DFT results

Formula, Symmetry, Case, Functional, Result
tantalum disulphide (TaS2), R-3m, "+6.75% shear, axes [11-20] and [1-100]", HSE06+D3(BJ), minimum optical phonon frequency ω_min at the Γ point (imaginary modes negative) 237.3 cm⁻¹
BaSr2Cd intermetallic, I4/mmm, -, PET-OMat-S (machine-learned potential), minimum optical phonon frequency ω_min at the Γ point (imaginary modes negative) 37.25 cm⁻¹
Mg4RhPd2Au intermetallic, R-3m, uniaxial strain ∥ [0001]: -2%, r²SCAN, mean transverse normal strain 0.485 %
ZrRuFeSi, F-43m, -, PBEsol, polycrystalline shear modulus in the Voigt-Reuss-Hill approximation 103.3 GPa; Hill-averaged Young's modulus 269.3 GPa; second-order elastic constant C11 400.6 GPa; second-order elastic constant C12 141.9 GPa; second-order elastic constant C44 88.83 GPa
V2CuPd5 intermetallic, I4/mmm, -, r²SCAN, cell volume per atom 14 Å³/atom
magnesium hexafluorostannate (MgSnF6), P312, -, QSGW, calculated minimum direct energy gap 11.70 eV
ZrTiMoLi intermetallic, F-43m, -, MS-PBEl, cell volume per atom 17 Å³/atom
HfTi2S6, R-3, -, optB88-vdW, minimum optical phonon frequency ω_min at the Γ point (imaginary modes negative) 47.25 cm⁻¹
4H-carborundum, -, "(10-10)-plane biaxial strain: +1%, cell clamped out of plane", r²SCAN, strain energy 3.751 meV per atom; average in-plane stress (σ_xx + σ_yy)/2 (tensile > 0) 5.777 GPa
Ba3Sr4O7 (barium strontium oxide), Immm, uniaxial strain ∥ [001]: -2.4%, PBEsol0+SOC, calculated energy band gap 4.4 eV
W3P2N, R32, -, PBEsol, longitudinal sound speed in the polycrystalline material 5.551 km/s; transverse sound velocity v_t of the polycrystalline aggregate 2.689 km/s; Debye temperature (elastic) 383.0 K
TiVMoTe6, Cm, -, vdW-DF-C09, density of electronic states g(E) within roughly 0.4 eV on either side of the Fermi level 0.564 states/eV per atom
Zr2RuAl3, R-3m, -, HSE06, cell volume per atom 17 Å³/atom
MgInAlO4 (magnesium indium aluminum oxide), R3m, "under uniaxial strain of +2% in the [0001] direction, other dimensions fixed", HSE06+BSE, index of refraction n at a wavelength of 589 nm accounting for electron-hole attraction 1.909
LaCu2BiO2Se2, P4mm, +1.5% biaxial strain in the (100) plane, MACE-MPA-0 (machine-learned potential), cell volume per atom 18 Å³/atom
RbKSe (rubidium potassium selenide), P4/nmm, -, PBEsol, minimum optical phonon frequency ω_min at the Γ point (imaginary modes negative) 39.53 cm⁻¹; mean high-frequency relative permittivity 3.753; directionally averaged long-wavelength refractive index 1.937